Computed values

- MnSn2Te4 in R-3m, no. 166: v2-sregTM calculated band-gap energy 0.00 eV